Computed values

Crystal & Space group & Functional & Remark & Energy of mixing ΔE$_{mix}$ (reference states: MgCd$_3$Se$_2$Te$_2$ and MgCd$_3$Se$_2$S$_2$, both in space group Pm) [meV atom⁻¹] \\
\hline
Mg$_2$Cd$_6$Se$_4$TeS$_3$ & Cm & LAK & doubtful: it includes the strain energy of another functional's geometry & 4.742 \\